Calculated properties

In5Te6Cl3 (Pm) | DD-r2SCANH with spin-orbit coupling | computed band gap: 1.84 eV